zinc blende InP (space group F-43m), V_P-S_P associate, charge +1, spin 1/2, about C1 symmetry, nucleus: P with 4 In at 2.55 to 2.57 Å, 2.57 Å from the atom with the most spin
functional: PBEsol on HSE06 geometries
remark: this charge is never the stable one; the isotropic part lacks core polarization; in a test radical the isotropic part was over 25% off the all-electron value
³¹P isotropic hyperfine interaction a_iso: 113 MHz
dipolar ³¹P hyperfine coupling T (A∥ = A_iso + 2T): 16.5 MHz